When Nb$_{2}$BP (space group P6$_{3}$/mmc, hexagonal) is calculated with r²SCAN, the E$_{form}$ is -0.9 eV atom⁻¹.

When Am2CuRbS4 (space group #63) is calculated with r²SCAN, the E$_{form}$ is -1.7 eV atom⁻¹.

When LiBa$_{2}$AsO (space group P2$_{1}$/m, monoclinic) is calculated with r2SCAN+rVV10, the E$_{form}$ is -1.8 eV atom⁻¹.

When NbSi (space group P2$_{1}$2$_{1}$2$_{1}$, orthorhombic) is calculated with r²SCAN, the E$_{form}$ is -0.5 eV atom⁻¹.